When MgAu₂Sn [P4/mmm, #123] is calculated with rSCAN, the DOS within ~0.2 eV of EF is 0.316 states/eV per atom.
We ran r²SCAN+rVV10 on Ti₃Pt₂CoAl₃ [P6̄2m, #189] and found that its DOS within ~0.2 eV of EF is 0.433 states/eV per atom.
When Cu₂HgGeS₂Te₂ [Fmm2, #42] (+0.8% (010) biaxial strain) is calculated with DFT (PBEsol), the DOS within ~0.2 eV of EF is 0.132 states/eV per atom, the strain energy Es is 1.068 meV/atom and the mean biaxial stress (tension positive) is 0.876 GPa.
When Pd₂Au₂Sn [I4/mmm, #139] is calculated with DFT (PBEsol), the DOS within ~0.2 eV of EF is 0.361 states/eV per atom, the directionally averaged bare plasma frequency is 6.361 eV, the intraband plasma energy for polarisation parallel to the basal plane is 6.903 eV, the unscreened plasma frequency along c is 5.107 eV, the mean ρ0 × λ over crystal directions is 10.60 10⁻¹⁶ Ω m² and the ρλ perpendicular to the c-axis is 9.022 10⁻¹⁶ Ω m².
We ran EV93 on Sr₂MnSeO₆ [I4/m, #87] (remark: not the ground state) and found that its DOS within ~0.2 eV of EF is 0.034 states/eV per atom, its spin polarisation in the vicinity of the Fermi level is 78.64 % and its largest local magnetic moment (spin contribution) is 2.867 μB.
We ran DFT-LDA on Hf₄CN₃ [P3̄m1, #164] (at the lattice parameters of Nb₄CN₃) and found that its DOS within ~0.2 eV of EF is 0.276 states/eV per atom.
When NiAuIn [Imma, #74] (+2% [010] uniaxial strain) is calculated with OFR2, the DOS within ~0.2 eV of EF is 0.442 states/eV per atom, the strain energy Es is 1.559 meV/atom and the applied uniaxial stress (σ > 0 for tension) is 1.514 GPa.
We ran r²SCAN+rVV10 on CaZr₂Ir₂ [I4/mmm, #139] and found that its DOS within ~0.2 eV of EF is 0.695 states/eV per atom.
We ran DFT-LDA on CuNiH₃ [Pm3̄m, #221] and found that its DOS within ~0.2 eV of EF is 0.142 states/eV per atom.
When Fe₇Co [Im3̄m, #229] is calculated with DFT (PBEsol), the DOS within ~0.2 eV of EF is 0.861 states/eV per atom, the spin polarisation in the vicinity of the Fermi level is 31.43 % and the largest local magnetic moment (spin contribution) is 2.405 μB.
When LaRh₂Si₂N [I4/mmm, #139] is calculated with r2SCAN meta-GGA, the DOS within ~0.2 eV of EF is 0.335 states/eV per atom.
We ran DFT-LDA on Mn3Co4Ge2 [P-3m1] and found that its DOS within ~0.2 eV of EF is 0.675 states/eV per atom, its spin polarisation in the vicinity of the Fermi level is 9.27 % and its largest local magnetic moment (spin contribution) is 2.884 μB.
We ran r2SCAN meta-GGA on Y₂SbSe [R3̄m, #166] and found that its DOS within ~0.2 eV of EF is 0.367 states/eV per atom, its mean Fermi velocity ⟨vF⟩ is 6.714 10⁵ m/s, its G_Hill is 43.75 GPa, its VRH Young's modulus is 108.9 GPa, its elastic stiffness coefficient c11 is 125.1 GPa and its elastic stiffness coefficient c12 is 35.78 GPa.
We ran LDA+SOC on RuIr [P6̄m2, #187] and found that its DOS within ~0.2 eV of EF is 0.882 states/eV per atom and its mean Fermi velocity ⟨vF⟩ is 5.412 10⁵ m/s.
We ran WC on Nb₃Rh [Pm3̄n, #223] and found that its DOS within ~0.2 eV of EF is 0.790 states/eV per atom.
When dititanium carbide (Ti₂C) [P3̄m1, #164] is calculated with r²SCAN+SOC, the DOS within ~0.2 eV of EF is 0.702 states/eV per atom.
When ordered Sn₁.₅Si₀.₅Pb₃ [R3m, #160] is calculated with vdW-DF2, the DOS within ~0.2 eV of EF is 0.329 states/eV per atom.
We ran DFT (PBEsol) on Ru₂Ir [P6̄m2, #187] and found that its DOS within ~0.2 eV of EF is 0.798 states/eV per atom.
When InGa₂Si [Pmmm, #47] is calculated with HSE06 hybrid DFT (remark: doubtful: the k-mesh, or the interpolation on it, may be too coarse), the DOS within ~0.2 eV of EF is 0.386 states/eV per atom and the mean Fermi velocity ⟨vF⟩ is 9.207 10⁵ m/s.
When LuZr₃N₄ [Cmmm, #65] is calculated with WC, the DOS within ~0.2 eV of EF is 0.276 states/eV per atom.
When CdPbAs₂ [P4̄m2, #115] (at the lattice parameters of CdSnAs₂) is calculated with vdW-DF2, the DOS within ~0.2 eV of EF is 0.224 states/eV per atom and the mean Fermi velocity ⟨vF⟩ is 4.067 10⁵ m/s.
We ran DFT-LDA on HfPtAu₂ [P4/mmm, #123] and found that its DOS within ~0.2 eV of EF is 0.971 states/eV per atom and its mean Fermi velocity ⟨vF⟩ is 2.987 10⁵ m/s.
When LiAgZn2 [Fm-3m] is calculated with AM05, the DOS within ~0.2 eV of EF is 0.247 states/eV per atom and the mean Fermi velocity ⟨vF⟩ is 12.84 10⁵ m/s.
When WTa₂V₃C₃ [P3m1, #156] is calculated with optPBE-vdW, the DOS within ~0.2 eV of EF is 0.464 states/eV per atom.
We ran rev-vdW-DF2 on AgTi₄SnC₂ [P6̄m2, #187] and found that its DOS within ~0.2 eV of EF is 0.629 states/eV per atom.
When Pd₃Ag [I4/mmm, #139] is calculated with r²SCAN+D3(BJ), the DOS within ~0.2 eV of EF is 1.269 states/eV per atom, the mean Fermi velocity ⟨vF⟩ is 2.575 10⁵ m/s, the directionally averaged bare plasma frequency is 4.966 eV, the intraband plasma energy for polarisation parallel to the basal plane is 5.372 eV, the mean ρ0 × λ over crystal directions is 8.235 10⁻¹⁶ Ω m² and the ρλ perpendicular to the c-axis is 7.562 10⁻¹⁶ Ω m².
We ran HSE06 hybrid DFT on HfMoSe3Te [P3m1] and found that its DOS within ~0.2 eV of EF is 0.227 states/eV per atom.
When Zr₅Ga [P4/mmm, #123] is calculated with r²SCAN+SOC, the DOS within ~0.2 eV of EF is 1.130 states/eV per atom.
We ran DFT (PBEsol) on CrZnSn₂O₆ [R3, #146] and found that its DOS within ~0.2 eV of EF is 0.265 states/eV per atom, its G_Hill is 58.59 GPa, its VRH Young's modulus is 154.2 GPa, its elastic stiffness coefficient c11 is 268.3 GPa, its elastic stiffness coefficient c12 is 140.9 GPa and its elastic stiffness coefficient c13 is 91.90 GPa.
When WRh₄ [I4/mmm, #139] is calculated with LDA (VWN), the DOS within ~0.2 eV of EF is 1.054 states/eV per atom.
We ran DFT (PBEsol) on LaAu₂Zn₂ [I4/mmm, #139] and found that its DOS within ~0.2 eV of EF is 0.584 states/eV per atom.
We ran HISS on NiAgCu₂ [I4̄m2, #119] and found that its DOS within ~0.2 eV of EF is 0.271 states/eV per atom and its mean Fermi velocity ⟨vF⟩ is 10.09 10⁵ m/s.